{"formula": "polar orthorhombic HfO2 with Si substituting for 6.25% of the cations", "case": "ε_biax = -1%, (111) film, one Hf30Si2O64 SQS, monodomain, axes: 1 long, 3 along P (P = 0 in fluorite)", "xc": "r2SCAN+rVV10", "remark": "not checked against measurements", "elastic stiffness coefficient c44 (Voigt notation) [GPa]": 84, "elastic stiffness coefficient c55 (Voigt notation) [GPa]": 63, "elastic stiffness coefficient c66 (Voigt notation) [GPa]": 101}
{"formula": "polar orthorhombic (Pca21) Hf0.5Zr0.5O2 with Ce on 18.8% of the cation sites", "case": "stress-free, one quasi-random Hf13Zr13Ce6O64 cell, single domain, axis 1 the long one and 3 along the polarization as counted from fluorite", "xc": "DFT-r2SCAN", "remark": "not checked against measurements", "elastic stiffness coefficient c44 (Voigt notation) [GPa]": 80, "elastic stiffness coefficient c55 (Voigt notation) [GPa]": 70, "elastic stiffness coefficient c66 (Voigt notation) [GPa]": 103}
{"formula": "Pca21-phase HfO2 doped with 3.12% La and 3.12% Sc (cation-site basis) and containing 1.56% compensating O vacancies (O-site basis)", "case": "at zero stress, single quasirandom Hf30LaScO63 supercell without domain walls, tensor axes: 1 long axis, 3 along P (P = 0 in fluorite)", "xc": "DFT-PBEsol", "remark": "not checked against measurements", "elastic stiffness coefficient c44 (Voigt notation) [GPa]": 87, "elastic stiffness coefficient c55 (Voigt notation) [GPa]": 84, "elastic stiffness coefficient c66 (Voigt notation) [GPa]": 119}
{"formula": "polar orthorhombic (Pca21) Hf0.5Zr0.5O2 with S on 6.25% of the anion sites", "case": "at zero stress, single quasirandom Hf16Zr16O60S4 supercell without domain walls, tensor axes: 1 long axis, 3 along P (P = 0 in fluorite)", "xc": "DFT-r2SCAN", "remark": "not checked against measurements", "elastic stiffness coefficient c44 (Voigt notation) [GPa]": 53, "elastic stiffness coefficient c55 (Voigt notation) [GPa]": 81, "elastic stiffness coefficient c66 (Voigt notation) [GPa]": 123}
{"formula": "polar orthorhombic (Pca21) ZrO2 with Sr on 3.12% of the cation sites and Ta on 6.25% of the cation sites", "case": "stress-free, one quasi-random Zr29Ta2SrO64 cell, single domain, axis 1 the long one and 3 along the polarization as counted from fluorite", "xc": "r2SCAN+rVV10", "remark": "not checked against measurements", "elastic stiffness coefficient c44 (Voigt notation) [GPa]": 85, "elastic stiffness coefficient c55 (Voigt notation) [GPa]": 87, "elastic stiffness coefficient c66 (Voigt notation) [GPa]": 123}
{"formula": "polar orthorhombic (Pca21) HfO2 with Al on 12.5% of the cation sites and compensating vacancies on 3.12% of the O sites, with the dopants filling adjacent cation planes in turn, normal to the polar phase's a axis", "case": "stress-free, Hf28Al4O62 cell, single domain, axis 1 the long one and 3 along the polarization as counted from fluorite", "xc": "DFT (LDA)", "remark": "not checked against measurements", "elastic stiffness coefficient c44 (Voigt notation) [GPa]": 86, "elastic stiffness coefficient c55 (Voigt notation) [GPa]": 45, "elastic stiffness coefficient c66 (Voigt notation) [GPa]": 101}
{"formula": "ZrO2:Si (polar orthorhombic, Pca2_1) with Si on 3.12% of cation sites and 3.12% of O sites vacant, the vacancies uncompensated", "case": "at zero stress, single quasirandom Zr31SiO62 supercell without domain walls, tensor axes: 1 long axis, 3 along P (P = 0 in fluorite)", "xc": "r2SCAN+rVV10", "remark": "not checked against measurements", "elastic stiffness coefficient c44 (Voigt notation) [GPa]": 84, "elastic stiffness coefficient c55 (Voigt notation) [GPa]": 79, "elastic stiffness coefficient c66 (Voigt notation) [GPa]": 113}
{"formula": "ZrO2 doped with 6.25% Mo (cation-site basis) in the polar orthorhombic Pca2_1 phase, with 3.12% cation vacancies (cation-site basis) as charge compensation", "case": "at zero stress, single quasirandom Zr29Mo2O64 supercell without domain walls, tensor axes: 1 long axis, 3 along P (P = 0 in fluorite)", "xc": "DFT-r2SCAN", "remark": "not checked against measurements", "elastic stiffness coefficient c44 (Voigt notation) [GPa]": 72, "elastic stiffness coefficient c55 (Voigt notation) [GPa]": 69, "elastic stiffness coefficient c66 (Voigt notation) [GPa]": 103}
{"formula": "polar orthorhombic (Pca21) Hf0.5Zr0.5O2 with Al on 6.25% of the cation sites and compensating vacancies on 1.56% of the O sites", "case": "(001) film at -1% biaxial strain, one quasi-random Hf15Zr15Al2O63 cell, single domain, axis 1 the long one and 3 along the polarization as counted from fluorite", "xc": "r2SCAN+rVV10", "remark": "not checked against measurements", "elastic stiffness coefficient c44 (Voigt notation) [GPa]": 72, "elastic stiffness coefficient c55 (Voigt notation) [GPa]": 67, "elastic stiffness coefficient c66 (Voigt notation) [GPa]": 114}
{"formula": "Gd-doped polar orthorhombic Hf0.5Zr0.5O2 (Pca2₁) with Gd on 6.25% of cation sites and charge-compensating vacancies on 1.56% of O sites", "case": "ε_biax = +1%, (111) film, one Hf15Zr15Gd2O63 SQS, monodomain, axes: 1 long, 3 along P (P = 0 in fluorite)", "xc": "DFT-PBEsol", "remark": "not checked against measurements", "elastic stiffness coefficient c44 (Voigt notation) [GPa]": 77, "elastic stiffness coefficient c55 (Voigt notation) [GPa]": 68, "elastic stiffness coefficient c66 (Voigt notation) [GPa]": 104}
{"formula": "polar orthorhombic Hf0.25Zr0.75O2 with Ge substituting for 6.25% of the cations", "case": "at zero stress, single quasirandom Zr23Hf7Ge2O64 supercell without domain walls, tensor axes: 1 long axis, 3 along P (P = 0 in fluorite)", "xc": "DFT (LDA)", "remark": "not checked against measurements", "elastic stiffness coefficient c44 (Voigt notation) [GPa]": 81, "elastic stiffness coefficient c55 (Voigt notation) [GPa]": 76, "elastic stiffness coefficient c66 (Voigt notation) [GPa]": 115}
{"formula": "Pca21-phase ZrO2 doped with 3.12% Al and 3.12% Gd (cation-site basis) and containing 1.56% compensating O vacancies (O-site basis)", "case": "at zero stress, single quasirandom Zr30AlGdO63 supercell without domain walls, tensor axes: 1 long axis, 3 along P (P = 0 in fluorite)", "xc": "r2SCAN+rVV10", "remark": "not checked against measurements", "elastic stiffness coefficient c44 (Voigt notation) [GPa]": 78, "elastic stiffness coefficient c55 (Voigt notation) [GPa]": 72, "elastic stiffness coefficient c66 (Voigt notation) [GPa]": 108}
{"formula": "Sc/V co-substituted Pca2₁ ZrO2 (Sc on 9.38% of cation sites, V on 9.38% of cation sites)", "case": "at zero stress, single quasirandom Zr26Sc3V3O64 supercell without domain walls, tensor axes: 1 long axis, 3 along P (P = 0 in fluorite)", "xc": "DFT-PBEsol", "remark": "not checked against measurements", "elastic stiffness coefficient c44 (Voigt notation) [GPa]": 67, "elastic stiffness coefficient c55 (Voigt notation) [GPa]": 38, "elastic stiffness coefficient c66 (Voigt notation) [GPa]": 62}
{"formula": "La-doped polar orthorhombic HfO2 (Pca2₁) with La on 18.8% of cation sites and charge-compensating vacancies on 4.69% of O sites", "case": "at zero stress, single quasirandom Hf26La6O61 supercell without domain walls, tensor axes: 1 long axis, 3 along P (P = 0 in fluorite)", "xc": "DFT-r2SCAN", "remark": "not checked against measurements; the polar phase is strongly distorted", "elastic stiffness coefficient c44 (Voigt notation) [GPa]": 76, "elastic stiffness coefficient c55 (Voigt notation) [GPa]": 66, "elastic stiffness coefficient c66 (Voigt notation) [GPa]": 67}
{"formula": "Al/Ta co-substituted Pca2₁ HfO2 (Al on 6.25% of cation sites, Ta on 6.25% of cation sites)", "case": "at zero stress, single quasirandom Hf28Al2Ta2O64 supercell without domain walls, tensor axes: 1 long axis, 3 along P (P = 0 in fluorite)", "xc": "DFT-PBEsol", "remark": "not checked against measurements", "elastic stiffness coefficient c44 (Voigt notation) [GPa]": 86, "elastic stiffness coefficient c55 (Voigt notation) [GPa]": 79, "elastic stiffness coefficient c66 (Voigt notation) [GPa]": 119}
{"formula": "polar orthorhombic (Pca21) ZrO2 with Ca on 3.12% of the cation sites, compensating vacancies on 1.56% of the O sites and uncompensated vacancies on 3.12% of the O sites", "case": "stress-free, one quasi-random Zr31CaO61 cell, single domain, axis 1 the long one and 3 along the polarization as counted from fluorite", "xc": "DFT (LDA)", "remark": "not checked against measurements", "elastic stiffness coefficient c44 (Voigt notation) [GPa]": 77, "elastic stiffness coefficient c55 (Voigt notation) [GPa]": 80, "elastic stiffness coefficient c66 (Voigt notation) [GPa]": 111}
{"formula": "polar orthorhombic (Pca21) ZrO2 with Be on 3.12% of the cation sites and compensating vacancies on 1.56% of the O sites", "case": "(001) film at 0% biaxial strain, one quasi-random Zr31BeO63 cell, single domain, axis 1 the long one and 3 along the polarization as counted from fluorite", "xc": "DFT (LDA)", "remark": "not checked against measurements", "elastic stiffness coefficient c44 (Voigt notation) [GPa]": 79, "elastic stiffness coefficient c55 (Voigt notation) [GPa]": 78, "elastic stiffness coefficient c66 (Voigt notation) [GPa]": 114}
{"formula": "Pca21-phase HfO2 doped with 6.25% Gd and 3.12% Si (cation-site basis) and containing 1.56% compensating O vacancies (O-site basis)", "case": "at zero stress, single quasirandom Hf29Gd2SiO63 supercell without domain walls, tensor axes: 1 long axis, 3 along P (P = 0 in fluorite)", "xc": "DFT-r2SCAN", "remark": "not checked against measurements", "elastic stiffness coefficient c44 (Voigt notation) [GPa]": 79, "elastic stiffness coefficient c55 (Voigt notation) [GPa]": 71, "elastic stiffness coefficient c66 (Voigt notation) [GPa]": 111}
{"formula": "La-doped polar orthorhombic HfO2 (Pca2₁) with La on 12.5% of cation sites and charge-compensating vacancies on 3.12% of O sites", "case": "ε_biax = 0%, (001) film, one Hf28La4O62 SQS, monodomain, axes: 1 long, 3 along P (P = 0 in fluorite)", "xc": "DFT (LDA)", "remark": "not checked against measurements", "elastic stiffness coefficient c44 (Voigt notation) [GPa]": 77, "elastic stiffness coefficient c55 (Voigt notation) [GPa]": 67, "elastic stiffness coefficient c66 (Voigt notation) [GPa]": 86}
{"formula": "polar orthorhombic (Pca21) Hf0.5Zr0.5O2", "case": "(101) film at -2% biaxial strain, one quasi-random Hf16Zr16O64 cell, single domain, axis 1 the long one and 3 along the polarization as counted from fluorite", "xc": "r2SCAN+rVV10", "remark": "not checked against measurements", "elastic stiffness coefficient c44 (Voigt notation) [GPa]": 100, "elastic stiffness coefficient c55 (Voigt notation) [GPa]": 104, "elastic stiffness coefficient c66 (Voigt notation) [GPa]": 147}
{"formula": "Sr-doped polar orthorhombic HfO2 (Pca2₁) with Sr on 3.12% of cation sites and charge-compensating vacancies on 1.56% of O sites", "case": "ε_biax = +3%, (111) film, one Hf31SrO63 SQS, monodomain, axes: 1 long, 3 along P (P = 0 in fluorite)", "xc": "DFT-r2SCAN", "remark": "not checked against measurements", "elastic stiffness coefficient c44 (Voigt notation) [GPa]": 72, "elastic stiffness coefficient c55 (Voigt notation) [GPa]": 18, "elastic stiffness coefficient c66 (Voigt notation) [GPa]": 83}
{"formula": "Y-doped polar orthorhombic HfO2 (Pca2₁) with Y on 6.25% of cation sites and charge-compensating vacancies on 1.56% of O sites", "case": "ε_biax = -3%, (001) film, one Hf30Y2O63 SQS, monodomain, axes: 1 long, 3 along P (P = 0 in fluorite)", "xc": "DFT-r2SCAN", "remark": "not checked against measurements", "elastic stiffness coefficient c44 (Voigt notation) [GPa]": 96, "elastic stiffness coefficient c55 (Voigt notation) [GPa]": 98, "elastic stiffness coefficient c66 (Voigt notation) [GPa]": 146}
{"formula": "noncentrosymmetric orthorhombic Pca2₁ polymorph of ZrO2", "case": "(111) film, +2% biaxial strain, single domain, axis 1 = long axis, axis 3 ∥ P (fluorite reference)", "xc": "DFT-r2SCAN", "remark": "not checked against measurements", "elastic stiffness coefficient c44 (Voigt notation) [GPa]": 79, "elastic stiffness coefficient c55 (Voigt notation) [GPa]": 60, "elastic stiffness coefficient c66 (Voigt notation) [GPa]": 100}
{"formula": "Sb-doped polar orthorhombic Hf0.5Zr0.5O2 (Pca2₁) with Sb on 12.5% of cation sites and charge-compensating vacancies on 3.12% of O sites", "case": "at zero stress, single quasirandom Hf14Zr14Sb4O62 supercell without domain walls, tensor axes: 1 long axis, 3 along P (P = 0 in fluorite)", "xc": "DFT-r2SCAN", "remark": "not checked against measurements", "elastic stiffness coefficient c44 (Voigt notation) [GPa]": 75, "elastic stiffness coefficient c55 (Voigt notation) [GPa]": 32, "elastic stiffness coefficient c66 (Voigt notation) [GPa]": 90}